DFT results

PBEsol (partly with r2SCAN force constants) + T-matrix and Boltzmann transport predicts that a $\mathrm{In_{Hf}}$ center in monoclinic hafnium(IV) oxide (defects of charge -1 at 1 x 10^20 /cm^3, no scattering by free electrons or holes, axis convention c > b > a) (remark: the same calculation in r2SCAN missed its lab check on dopants that give free carriers; the defect's scattering is probably a little low; the host's anharmonic force constants fit less well than usual) has a lattice thermal conductivity at 300 K (along a) of 12.4 W/(m K), a lattice thermal conductivity at 300 K (along b) of 14.2 W/(m K) and a lattice thermal conductivity at 300 K (perpendicular to a and b) of 10.7 W/(m K).